First-principles data

[LAK on r²SCAN geometries] amorphous InGaZnO4 of low density (5.53 g/cm³), O atom (bonded to 2 In and 1 Ga; 3.21 Å from the defect) at an O vacancy (charge 0; the missing O was bonded to 3 In and 1 Ga; nearest metals In at 1.7 Å, Ga at 1.8 Å, In at 2.4 Å, In at 2.6 Å and Zn at 3.3 Å) (remark: such values missed their lab check; a learned potential made the glass; the sign means little, as η is near 1): ¹⁷O quadrupole coupling constant (C_Q) = -3.80 MHz
[r²SCAN with semicore states] a-In–Ga–Zn–O with cation ratio In:Ga:Zn = 1:3:6, O atom (bonded to 1 In, 1 Ga and 2 Zn at 1.85 to 2.35 Å), defect-free, quenched sample 1 (remark: such values missed their lab check; a learned potential made the glass): ¹⁷O quadrupole coupling constant (C_Q) = -2.78 MHz
[LAK on r²SCAN geometries] a-In–Ga–Zn–O with cation ratio In:Ga:Zn = 1:3:2, O atom (bonded to 1 In and 2 Ga; 3.07 Å from the defect) at interstitial H (charge +1; as a hydroxyl; nearest metals Ga at 2.4 Å, In at 2.7 Å, In at 2.7 Å, Ga at 3.0 Å and Zn at 3.3 Å) (remark: such values missed their lab check; a learned potential made the glass): ¹⁷O quadrupole coupling constant (C_Q) = 5.19 MHz
[r²SCAN with semicore states] a-In–Ga–Zn–O with cation ratio In:Ga:Zn = 5:1:6, O atom (bonded to 1 In and 3 Zn at 1.91 to 2.29 Å), defect-free, quenched sample 2 (remark: such values missed their lab check; a learned potential made the glass): ¹⁷O quadrupole coupling constant (C_Q) = 3.52 MHz
[LAK on r²SCAN geometries] a-In–Ga–Zn–O with cation ratio In:Ga:Zn = 10:1:1, O atom (bonded to 2 In and 1 Ga; 3.25 Å from the defect) at interstitial H (charge +1; as a hydroxyl; nearest metals In at 2.5 Å, In at 2.7 Å, Zn at 2.7 Å, In at 2.9 Å and In at 3.1 Å) (remark: such values missed their lab check; a learned potential made the glass): ¹⁷O quadrupole coupling constant (C_Q) = 4.33 MHz
[LAK on r²SCAN geometries] a-InZnO (In:Zn = 1:3), O atom (bonded to 1 In and 3 Zn; 3.83 Å from the defect) at an O vacancy (charge +2; the missing O was bonded to 1 In and 3 Zn; nearest metals Zn at 2.0 Å, Zn at 2.3 Å, In at 2.6 Å, Zn at 2.7 Å and Zn at 3.3 Å) (remark: such values missed their lab check; a learned potential made the glass): ¹⁷O quadrupole coupling constant (C_Q) = -1.02 MHz
[HSE06 on r²SCAN geometries] amorphous In-Ga oxide (In:Ga = 1:1), O atom (bonded to 1 In and 2 Ga at 1.81 to 2.19 Å), defect-free, quenched sample 3 (remark: such values missed their lab check; a learned potential made the glass): ¹⁷O quadrupole coupling constant (C_Q) = 5.36 MHz
[LAK on r²SCAN geometries] amorphous In-Ga-Zn oxide (In:Ga:Zn = 3:1:2), O atom (bonded to 3 In and 1 Ga; 2.68 Å from the defect) at an O vacancy holding one H (charge +1; as H on metal; the missing O was bonded to 2 In, 1 Ga and 1 Zn; nearest metals Zn at 1.8 Å, In at 2.0 Å, In at 2.1 Å, Ga at 2.8 Å and Ga at 3.5 Å) (remark: such values missed their lab check; a learned potential made the glass): ¹⁷O quadrupole coupling constant (C_Q) = 3.43 MHz
[LAK on r²SCAN geometries] a-In–Ga–Zn–O with cation ratio In:Ga:Zn = 1:2:1, O atom (neighbours Ga at 1.84 Å (which has 4 O), Ga at 1.86 Å (4 O), Zn at 1.89 Å (4 O); 2.48 Å from the defect) at an O vacancy (charge +2; the missing O was bonded to 3 Ga; nearest metals Ga at 2.5 Å, Ga at 2.7 Å, Ga at 3.3 Å, Zn at 3.3 Å and Zn at 3.4 Å) (remark: such values missed their lab check; a learned potential made the glass; includes a lasting rearrangement of the glass): ¹⁷O quadrupole coupling constant (C_Q) = 5.11 MHz, EFG asymmetry parameter η = 0.32